- hexagonal La2O3 (P-3m1), F on O's site next to Ge on La's site, charge +1, spin 1/2, on the O site with 6 La at a mean 2.73 Å, about Cs symmetry, nucleus: La with 7 O at 2.36 to 2.78 Å, 3.92 Å from the atom with the most spin, mean of 2 alike: DFT-HSE06 (remark: this charge is never the stable one; the isotropic part lacks core polarization) smallest-magnitude principal value of the ¹³⁹La hyperfine tensor 7.88 MHz, lanthanum-139 principal hyperfine constant A2 (second largest in magnitude) 8.10 MHz, ¹³⁹La A-tensor principal component (largest in magnitude) 12.0 MHz